{"formula": "Y2MoN4", "sg": "Imma", "xc": "DFT-r2SCAN", "atomic volume [Å³/atom]": 14.4}
{"formula": "Zr2CuSi", "sg": "Pnma", "xc": "DFT-r2SCAN", "atomic volume [Å³/atom]": 17.6}
{"formula": "NaAsN2", "sg": "I-42d", "xc": "DFT-r2SCAN", "atomic volume [Å³/atom]": 12.5}
{"formula": "lanthanum magnesium nitride La2Mg3N4", "sg": "P21/m", "xc": "DFT-r2SCAN", "atomic volume [Å³/atom]": 15.5}
{"formula": "lithium beryllium chloride Li2BeCl4", "sg": "P-3m1", "xc": "r2SCAN0", "atomic volume [Å³/atom]": 18.7}
{"formula": "palladium gold gallium oxide Pd2AuGaO5", "sg": "Amm2", "xc": "DFT-r2SCAN", "atomic volume [Å³/atom]": 12.9}
{"formula": "intermetallic CoNi6Ga", "sg": "P-6m2", "xc": "DFT-r2SCAN", "atomic volume [Å³/atom]": 10.8}
{"formula": "zinc tin tungsten selenide ZnSnWSe5", "sg": "P3m1", "xc": "r2SCAN+rVV10", "atomic volume [Å³/atom]": 23.3}
{"formula": "lanthanum bismuth oxide LaBi5O9", "sg": "Cm", "xc": "r2SCAN+rVV10", "atomic volume [Å³/atom]": 16.5}
{"formula": "lead manganese oxide PbMnO3", "sg": "R-3c", "xc": "r2SCAN+U+rVV10", "atomic volume [Å³/atom]": 11.4}
{"formula": "bismuth gallium oxide BiGaO3", "sg": "R3c", "xc": "optB86b-vdW", "atomic volume [Å³/atom]": 12.2}
{"formula": "yttrium carbide Y5C", "sg": "I4/m", "xc": "DFT-r2SCAN", "atomic volume [Å³/atom]": 29.0}
{"formula": "indium gallium germanide InGa2Ge3", "sg": "Cm", "xc": "DFT-r2SCAN", "atomic volume [Å³/atom]": 22.8}
{"formula": "nickel manganese aluminum oxide NiMnAl2O6", "sg": "R3", "xc": "DFT-HSE06", "atomic volume [Å³/atom]": 8.9}
{"formula": "mercury nickel selenide HgNiSe2", "sg": "P-3m1", "xc": "r2SCAN+rVV10", "atomic volume [Å³/atom]": 19.9}
{"formula": "palladium boride PdB", "sg": "P-3", "xc": "DFT-r2SCAN", "atomic volume [Å³/atom]": 11.3}